DFT results

LAK predicts that TiO2 (titanium dioxide) (space group P3221) has a conduction-band effective mass of 1.29 m₀. In the lab, TiO2 (anatase, I41/amd) shows an electron mass of 1 m_e (smallest effective mass, slightly oxygen-deficient).
r2SCAN meta-GGA gives GeSn5N8 (space group F-43m) (uniaxially strained by +3% along [001], zero transverse strain) a conduction-band effective mass of 0.10 m₀.
DFT (PBEsol) gives YGaN2 (space group Pmc21) (lattice fixed to that of InGaN2) a conduction-band effective mass of 0.28 m₀.
GFN1-xTB (tight binding) gives rocksalt silver bromide a conduction-band effective mass of 0.60 m₀. Experimentally, it has an electron mass of 0.287 m_e.
DFT (PBE) predicts that In2Si2O7 (space group C2/m) has a conduction-band effective mass of 0.35 m₀.
DFT (PBEsol) gives BAl2N3 (space group P63mc) a conduction-band effective mass of 0.50 m₀.
DFT (PBEsol) predicts that Ba2FeTaO6 (barium iron tantalate) (space group Fm-3m) (remark: doubtful: the gap is so narrow that the bands may be inverted) has a conduction-band effective mass of 0.67 m₀.
DFT (PBEsol) predicts that HfZrO4 (HZO) (space group I41/a) has a conduction-band effective mass of 0.82 m₀.
r2SCAN meta-GGA gives MgCdZnO3 (space group P21) ((001) biaxial strain, ε = +1.5%) a conduction-band effective mass of 0.25 m₀.
PBEsol+D3 predicts that Ge2CO6 (space group C222) (lattice fixed to that of Si2CO6) has a conduction-band effective mass of 0.56 m₀.
AM05 gives Pb2TiSnO6 (space group Fm-3m) a conduction-band effective mass of 0.30 m₀.
DFT (PBEsol) predicts that Cs2AgYCl6 (space group Fm-3m) has a conduction-band effective mass of 0.37 m₀.
LAK gives InYAl4N6 (space group P3m1) a conduction-band effective mass of 0.32 m₀.
LDA (VWN) predicts that Sr2OI2 (space group Cmmm) has a conduction-band effective mass of 0.65 m₀.
r2SCAN+D4 gives HInO2 (space group Pmn21) ((001) biaxial strain, ε = -1.2%) a conduction-band effective mass of 0.27 m₀.
DFT (PBE) gives HfGeSi2O8 (space group P3m1) (external pressure of 4.5 GPa) a conduction-band effective mass of 0.63 m₀.
r2SCAN meta-GGA predicts that In2O3 (space group P-3m1) has a conduction-band effective mass of 0.17 m₀. In the lab, In2O3 (Ia-3) shows an electron mass of 0.3 m_e (crystalline).
DFT (PBEsol) gives Ga2B3N4As (space group Imm2) a conduction-band effective mass of 0.39 m₀.
optB88-vdW predicts that a sheet of HfZrSiGeTe8 has a conduction-band effective mass of 0.44 m₀.
r2SCAN meta-GGA gives RbMg2AsSe (space group I-4m2) (lattice fixed to that of RbCd2AsSe) a conduction-band effective mass of 0.17 m₀.
DFT (PBE) predicts that an atomically thin sheet of GaTe (gallium telluride) (isotropic in-plane strain of +1%) has a conduction-band effective mass of 0.27 m₀.
DFT-LDA gives YScAl2N4 (space group Pmm2) ((001) biaxial strain, ε = -2%) (remark: doubtful) a conduction-band effective mass of 0.33 m₀.
DFT (PBE) gives TiYAl2O6 (space group Imm2) (remark: doubtful) a conduction-band effective mass of 1.62 m₀.
GFN1-xTB (tight binding) predicts that HfTi3O8 (space group Cmmm) (remark: doubtful) has a conduction-band effective mass of 1.40 m₀.